hexagonal BaTi$_{15}$C$_{12}$O$_{6}$ (space group P6$_{3}$/mcm) by r2SCAN -> shear elastic modulus 96 GPa, modulus of elasticity in tension 242 GPa
Sc3Mg2Pt3 (space group P63/mcm) by r2SCAN -> bulk modulus K 99 GPa